Compound; Space group; Case; Functional; Remark; Result
LuMgGaO4; R3m; -; DFT (r2SCAN); -; "G 73 GPa; Young's modulus E 191 GPa"
Cs₂BiVO₆; Pnma, orthorhombic; -; hybrid DFT (HSE06); -; calculated band gap 2.73 eV
HfSe₂S; P2₁/m, monoclinic; carriers: electrons; HSE06 with spin-orbit coupling where it matters, at 300 K; -; conduction-band DOS effective mass from HSE06 1.08 mₑ
Sr₂OBr₂; Ibam, orthorhombic; -; DFT (r2SCAN); or more; hole effective mass in the heaviest direction 50 mₑ
BeWN₂; P6₃mc, hexagonal; -; hybrid DFT (HSE06); -; total magnetic moment per atom 0.00 μB per atom
Ca2Pd3Zn; R-3m; (01-12) surface; DFT (r2SCAN); -; work function Φ 3.28 eV
LiTaRe₄; F4̄3m, cubic; -; DFT (r2SCAN); -; "density 16.06 g/cm3; cohesive energy of the solid 6.53 eV per atom; total DOS at the Fermi energy 0.575 per eV per atom"
CsGa₂F₆; Fd3̄m, cubic; -; DFT (r2SCAN); -; "density 4.40 g/cm3; cohesive energy of the solid 4.02 eV per atom; total DOS at the Fermi energy 0.029 per eV per atom"
CdSc₂O₄; Cmcm, orthorhombic; -; DFT (r2SCAN); -; calculated smallest direct gap 3.72 eV
Cu₃Zn; Pm3̄m, cubic; spin-orbit: if heavy; phonons alone in r2SCAN, at 300 K; -; "phonon-limited electrical resistivity at room temperature 3.02 uOhm cm; r2SCAN electron mean free path at room temperature, including any spin-orbit correction 24.3 nm"
Ag2SiTe3; Cc; (010) surface; DFT (r2SCAN); -; surface formation energy 0.28 J/m^2
CuHgZnBr5; C222; -; r2SCAN+rVV10; -; E_hull (compound itself excluded from the hull) 33 meV per atom